First-principles data

| compound | space group | case | observed | method | result |
|---|---|---|---|---|---|
| LaCd2 | P6/mmm | - | - | DFT-PBEsol | density of states within about 0.4 eV of the Fermi level 0.692 states/eV per atom |
| MoSi₅C₆ | #156 | - | - | r2SCAN+D3(BJ) | density of states within about 0.4 eV of the Fermi level 0.168 states/eV per atom |
| Ge₃TeSe₈ | #166 | lattice fixed to that of Sn₃TeSe₈ | - | rVV10 | density of states within about 0.4 eV of the Fermi level 0.590 states/eV per atom |
| epsilon-Mn₄N | - | - | ordered moment = 0.9 μB (for Mn, face-centre site) | PBEsol+SOC | density of states within about 0.4 eV of the Fermi level 1.248 states/eV per atom; largest spin moment on one atom 3.651 μB; largest orbital moment on one atom, in size 0.003 μB |
| LaTi₂Rh₂ | #69 | - | - | mBEEF | density of states within about 0.4 eV of the Fermi level 0.873 states/eV per atom |
| Pt4Zn6LiAu | I4/mmm | - | - | DFT-r2SCAN | density of states within about 0.4 eV of the Fermi level 0.213 states/eV per atom; shear modulus (Hill average) 54.92 GPa; Young's modulus (Hill average) 146.4 GPa; elastic constant C11 218.5 GPa; elastic constant C12 103.2 GPa; elastic constant C13 128.7 GPa |
| NbB₂ | #194 | - | - | r2SCAN-L | density of states within about 0.4 eV of the Fermi level 0.128 states/eV per atom |
| Y₂PdPtAu₂Ag₂ | #21 | - | - | HISS | density of states within about 0.4 eV of the Fermi level 0.320 states/eV per atom; highest zone-centre vibration of the computed cell 201.3 cm⁻¹ |